DFT results

r2SCAN gives neutral antisite Ir on the U sublattice (Ir_U) in U2IrC2 [No. 139] (periodic cell with 25 atoms) a D(E) averaged from about 0.4 eV below to about 0.4 eV above E_F of 0.922 states/eV per atom, a spin polarization ratio near the Fermi energy of 60.51 %, a net μ_spin per cell of 10.78 Bohr magnetons and a maximum atom-resolved spin moment of 1.162 Bohr magnetons.
r2SCAN predicts that Pt5Cu2Ga [No. 55] has a D(E) averaged from about 0.4 eV below to about 0.4 eV above E_F of 0.577 states/eV per atom.
r2SCAN+D3(BJ) predicts that S substituting for O in CuO [P42/mmc] (1 in 16) (remark: doubtful: a missing or small moment may come from starting with too little spin, or none) has a D(E) averaged from about 0.4 eV below to about 0.4 eV above E_F of 0.544 states/eV per atom.
HSE06 gives Mn2ZnGa9 [No. 1] (two widely spaced dopants) a D(E) averaged from about 0.4 eV below to about 0.4 eV above E_F of 0.361 states/eV per atom, a spin polarization ratio near the Fermi energy of -34.65 %, a net μ_spin per cell of 12.46 Bohr magnetons and a maximum atom-resolved spin moment of 3.362 Bohr magnetons.
r2SCAN gives Nb incorporated on the Zr sublattice (Nb_Zr) in ZrPdAs [No. 157] (1 in every 9 substituted) a D(E) averaged from about 0.4 eV below to about 0.4 eV above E_F of 0.567 states/eV per atom.
r2SCAN+rVV10 gives Fe6Ga2N [No. 123] a D(E) averaged from about 0.4 eV below to about 0.4 eV above E_F of 0.568 states/eV per atom, a spin polarization ratio near the Fermi energy of -48.64 % and a maximum atom-resolved spin moment of 2.756 Bohr magnetons.
HSE06 predicts that Cu2PdCo4Pt [No. 123] has a D(E) averaged from about 0.4 eV below to about 0.4 eV above E_F of 0.391 states/eV per atom, a spin polarization ratio near the Fermi energy of -49.36 % and a maximum atom-resolved spin moment of 2.255 Bohr magnetons.
HSEsol predicts that neutral antisite Ag on the Ni sublattice (Ag_Ni) (site 1 of 3) in La2Ni4AgP3 [No. 115] (periodic cell with 30 atoms) has a D(E) averaged from about 0.4 eV below to about 0.4 eV above E_F of 0.301 states/eV per atom.